Calculations on orthorhombic HgCd₂F₆ [Immm] with DFT-r2SCAN yield an electronic permittivity by r2SCAN of 2.87.
Calculations on rhombohedral MgIn₁₀Se₈S₈ [R3̄m] with DFT-r2SCAN yield an electronic permittivity by r2SCAN of 7.85.
Calculations on orthorhombic RbCuHfS₃ [Cmcm] with DFT-r2SCAN yield an electronic permittivity by r2SCAN of 6.39.
Calculations on monoclinic Na₂TiS₃ [C2/m] with DFT-r2SCAN yield an electronic permittivity by r2SCAN of 7.40.
With DFT-r2SCAN, we obtain for orthorhombic SbAsSeS₂ [Pnma] an electronic permittivity by r2SCAN of 11.37.
With DFT-r2SCAN, we obtain for tetragonal LiBaMgAlGeN₄ [I4̄] an electronic permittivity by r2SCAN of 5.04.
With DFT-r2SCAN, we obtain for trigonal Zn₃TiGe₂O₉ [P3̄] an electronic permittivity by r2SCAN of 4.56.
With DFT-r2SCAN, we obtain for monoclinic titanium pyroarsenate (TiAs₂O₇) [C2/c] an electronic permittivity by r2SCAN of 4.00.
Calculations on Sr2Al2C2O [R-3m] with DFT-r2SCAN yield an electronic permittivity by r2SCAN of 6.43.
With DFT-r2SCAN, we obtain for HgIn2GaSnP5 [C2221] an electronic permittivity by r2SCAN of 11.13.
Calculations on tetragonal In₂P₃N₇ [P4̄2₁m] with DFT-r2SCAN yield an electronic permittivity by r2SCAN of 5.39.
Calculations on orthorhombic Na₄Cu₂SbP [Amm2] with DFT-r2SCAN yield an electronic permittivity by r2SCAN of 9.29.
Calculations on hexagonal AlNb₃O₆ [P6₃22] with DFT-r2SCAN yield an electronic permittivity by r2SCAN of 8.87.
Calculations on Zn2As2O7 [P21/c] with DFT-r2SCAN yield an electronic permittivity by r2SCAN of 3.44.
With DFT-r2SCAN, we obtain for tetragonal magnesium tin nitride (MgSnN₂) [P4̄m2] an electronic permittivity by r2SCAN of 5.74.
Calculations on monoclinic Cd₃I₅ [C2/m] with DFT-r2SCAN yield an electronic permittivity by r2SCAN of 4.79.
Calculations on orthorhombic Al₂TeO₆ [Pnma] with DFT-r2SCAN yield an electronic permittivity by r2SCAN of 3.31.
Calculations on cubic CsY₃F₁₀ [Fm3̄m] with DFT-r2SCAN yield an electronic permittivity by r2SCAN of 2.46.
With DFT-r2SCAN, we obtain for hexagonal SrInGe₄N₇ [P6₃mc] an electronic permittivity by r2SCAN of 5.44.
Calculations on Ba9Hg2Te9 [I4/mmm] with DFT-r2SCAN yield an electronic permittivity by r2SCAN of 6.05.
Calculations on SrY2Ga2O7 [I4/mmm] with DFT-r2SCAN yield an electronic permittivity by r2SCAN of 4.06.
Calculations on rhombohedral Sb₈O₉ [R3m] with DFT-r2SCAN yield an electronic permittivity by r2SCAN of 5.27.
With DFT-r2SCAN, we obtain for SrAl2ThO6 [Cmcm] an electronic permittivity by r2SCAN of 4.08.
With DFT-r2SCAN, we obtain for tetragonal CdBeTe₂ [I4̄2d] an electronic permittivity by r2SCAN of 7.36.
With DFT-r2SCAN, we obtain for AgAlO2 [Pna21] an electronic permittivity by r2SCAN of 3.84.
Calculations on Na2HgTe [Fm-3m] with DFT-r2SCAN yield an electronic permittivity by r2SCAN of 8.86.
Calculations on triclinic Ta₃AsO₁₀ [P1] with DFT-r2SCAN yield an electronic permittivity by r2SCAN of 5.02.
Calculations on rhombohedral ZnNiF₆ [R3̄] with DFT-r2SCAN yield an electronic permittivity by r2SCAN of 4.19.
Calculations on tetragonal NaInAl₂Se₄ [I422] with DFT-r2SCAN yield an electronic permittivity by r2SCAN of 7.07.
Calculations on monoclinic Li₂MgAl₂S₅ [P2₁] with DFT-r2SCAN yield an electronic permittivity by r2SCAN of 3.94.
With DFT-r2SCAN, we obtain for monoclinic LiCaYMgS₄ [P2/m] an electronic permittivity by r2SCAN of 5.07.
Calculations on HgScAlSiO6 [C2] with DFT-r2SCAN yield an electronic permittivity by r2SCAN of 3.68.